Calculated properties

Hf<sub>4</sub>TlC<sub>3</sub> in P6<sub>3</sub>/mmc / r2SCAN / formation energy from the elements -0.9 eV per atom
In3MoO7 in P21 / r²SCAN+U / calculated density 6.87 g/cc / formation energy with respect to competing phases 81 meV atom⁻¹
LaFeTeO6 in P312, (2-1-12) surface / r2SCAN / surface energy γ 1.1 J/m^2
Ag<sub>4</sub>HgGe<sub>2</sub>S<sub>7</sub> in Cc, neutral missing S atom (v<sub>S</sub>) / r2SCAN / change in net magnetic moment per vacancy 0.00 Bohr magnetons